rev-vdW-DF2 predicts that *SiF<sub>3</sub>CH<sub>3</sub> → *SiF<sub>2</sub>CH<sub>3</sub> + *F on CoSi<sub>2</sub>(111) (Si-terminated) (remark: not checked against measurements) has a reaction energy (each species adsorbed separately) of -0.15 eV. r2SCAN+rVV10 predicts that one Au adatom on defective free-standing monolayer 1T-PtSe<sub>2</sub> (one Pt vacancy) (remark: this method missed its lab check; a much deeper state that heals the lattice may be missing; a lower state that displaces an atom of the sheet isn't counted) has a binding energy (at its deepest site, against the free atom, positive if bound) of 3.25 eV, an energy relative to bulk Au (at its deepest site) of 0.57 eV and an energy relative to an adatom on the pristine sheet (at its deepest site) of -1.71 eV. r2SCAN ΔSCF predicts that an In atom (neighbours O at 2.13, 2.13, 2.20 and 2.30 Å; H at 1.72 Å; nearest metal Zn at 3.19 Å; 1.72 Å from the defect) at interstitial H (charge -1; as H on metal; nearest metals In at 1.7 Å, Zn at 3.0 Å, Ga at 3.2 Å, Zn at 3.4 Å and Zn at 3.5 Å) in non-crystalline InGaZnO<sub>4</sub> formed by cooling at 270 kelvin per picosecond (remark: not checked against measurements; a learned potential made the glass; usually not the lowest form at this charge; without the cell's charged background, about 0.2 eV higher per unit of positive charge) has a core-level In 3d binding-energy shift (relative to its element's mean in the defect-free film) of -0.09 eV. PBE0-D3(BJ)/SMD//B3LYP-D4 with 12 explicit outer waters gives [Ru(C<sub>5</sub>H<sub>7</sub>O<sub>2</sub>)(H<sub>2</sub>O)<sub>4</sub>]2+ = [Ru(C<sub>5</sub>H<sub>7</sub>O<sub>2</sub>)(OH)(H<sub>2</sub>O)<sub>3</sub>]+ + H+ (aqueous) (ligand, in any protonation state: acetylacetonate) (remark: the same calculation in ωB97M-V/SMD missed its lab check; the method's mean absolute error on like measurements is 2.2 log units) a pKa at 25 °C of 0.1.